First-principles data

Compound  Symmetry  System  Theory  Remark  Formation energy per atom [eV/atom]
GaSe  -  nanosheet  PBEsol  -  -0.55
InGa$_{2}$AlS$_{6}$  #146  -  PBEsol+D3(BJ)  doubtful: it includes the strain energy of another functional's geometry  -0.84